DFT results

Within ωB97X-D3(BJ), gaseous BMe3(NMe3)⁺ (doublet, cation of: trimethyl(trimethylamine)boron) is found to have a center-to-ligand d$_{min}$(B–C) of 1.578 Å, a longest B(center)–C(ligand) distance of 2.129 Å, a d(B–N) of 1.610 Å, a θ$_{min}$(C–B–C) of 97 degrees, a widest angle at boron between two B–C bonds of 121 degrees and a smallest angle between B–C and B–N bonds at the same B atom of 105 degrees.